When CH3O adsorbed on Ru(0001) precovered with 11.8 F per nm² (1.02 nm² cell) is calculated with optB88-vdW//rev-vdW-DF2 (remark: the same calculation in rev-vdW-DF2 missed its lab check on clean surfaces), the formation energy relative to CH4(g), H2O(g) and H2(g) is 0.61 eV and the change in adsorbate binding energy from the clean surface (positive = weakened, negative = strengthened) is 0.34 eV.
When the product complex of the gas-phase protolysis Co(acac)2 + HI → Co(acac)I + Hacac (quartet; Hacac: acetylacetone (enol), acac: acetylacetonate) is calculated with ωB97X-D3(BJ), the H–O separation for the bond created by the reaction is 1.00 Å and the H-O MBO (bond formed on reaction) is 0.90.
When an O atom (bonded to 2 In and 2 Ga at 1.89 to 2.32 Å) in amorphous In-Ga oxide (In:Ga = 3:1) (defect-free, quenched sample 6) is calculated with LAK on r²SCAN geometries (remark: such values missed their lab check; a learned potential made the glass; the sign means little, as η is near 1), the electric quadrupole coupling constant C_Q of the O-17 nucleus is -2.09 MHz.
When osmium interstitial migration in RhSi in Pnma (lattice constants ordered as b < a < c) is calculated with PBEsol on r²SCAN geometries (remark: not checked against measurements), the migration energy along [010] is 1.60 eV, the migration barrier within the (001) plane is 2.72 eV, the 3D migration barrier is 2.70 eV, the transition-state solution energy of Os, highest saddle, vs. elemental bulk Os is 5.32 eV, the energy of the true interstitial relative to the lowest-energy configuration, in which it occupies a host site is 0.64 eV and the migration barrier for purely interstitial diffusion, without occupying a host lattice site is 1.84 eV.
When the gas-phase dissociative electron attachment e⁻ + LaCl2(OiPr) → LaCl2⁻ + OiPr is calculated with CCSD(T)//ωB97X-D3(BJ) (remark: not checked against measurements), the 0 K thermochemical limit for the reaction is 3.72 eV.
We ran BEEF-vdW on rev-vdW-DF2 geometries on an ordered monolayer of the phosphonic acid C6H6F9O3P (R-PO(OH)2 → RPO3H* + ½ H2, R = 1H,1H,2H,2H-perfluorohexyl) on bare Al(111) (2.42 molecules per nm², 1 per cell) (remark: not checked against measurements) and found that its work function of the bare surface is 4.27 eV.
We ran DD-PBE0 on HSE06 geometries on the complex formed by sulfur incorporated on the oxygen sublattice and scandium incorporated on the hafnium sublattice (S_O–Sc_Hf) in monoclinic HfO2 in P2_1/c (charge 0, spin 1/2, on the O site with 3 Hf at a mean 2.08 Å, about C1 symmetry, nucleus: S with 2 O at 2.35 to 2.62 Å, 1 Sc at 2.41 Å and 3 Hf at 2.44 to 2.85 Å, part of the defect and with the most spin) (remark: this charge is never the stable one) and found that its ³³S nuclear quadrupole coupling constant is -33.1 MHz and its Voronoi atomic spin population ρ is 0.537 electrons.
We ran r²SCAN on PBEsol geometries on randomly distributed Ti_W substitutional defects in WC in P-6m2 (defect-to-lattice-site ratio 11.8:100, corresponding to 24% of the tungsten positions) and found that its electronic density of states at the Fermi energy, N(EF) is 0.47 states/(eV atom).
When polar orthorhombic (Pca21) ZrO2 ((011) film at 0% biaxial strain, uniform polarization reversal with oxygen crossing the cation planes, through Pbcm) is calculated with LDA (remark: not checked against measurements), the polarization switching barrier is 135.8 meV per formula unit and the Ps = ΔP/2 along the c axis is 66.1 μC cm⁻².
We ran DD-r²SCAN on Bi on Si's site next to interstitial N in diamond cubic Si in Fd-3m (in its lowest form at each charge) and found that its (+/0) charge transition level above the VBM is 0.34 eV, its pressure coefficient of the energy separation from the VBM up to the (+1/0) level is 4 meV/GPa and its linear pressure coefficient of E_CBM − ε(+1/0) is -21 meV/GPa.
When iridium incorporated on the scandium sublattice (Ir_Sc) in ScAl7N8 in Cm (ordered alloy, chemical potentials referenced to the elemental phases) is calculated with HSE06 (remark: a hybrid suits this metal reservoir poorly; not checked against measurements), the E_form (EF at midgap) is 7.43 eV, the most stable charge state with the Fermi level at midgap is 0.00 e, the defect formation energy at the valence band maximum (q = +2) is 2.95 eV, the defect formation energy at the valence band maximum (q = +1) is 4.83 eV, the defect formation energy at the valence band maximum (q = 0) is 7.43 eV and the defect formation energy at the valence band maximum (q = -1) is 10.74 eV.
When near-interface V_Al, SiO2 on the polar faces of Al0.25Ga0.75N (at 3.1 Å into Al0.25Ga0.75N off interface 1, the Al0.25Ga0.75N (0001) metal-polar face bordering SiO2, with bonds to 4 N) is calculated with HISS (remark: one site in one model; a metastable level in HSE06; the defect moves or rebonds away from this site; a broken-symmetry spin state; the same calculation in HSE06 missed its lab check), the (+2/+1) charge transition level above the VBM of Al0.25Ga0.75N is 0.23 eV.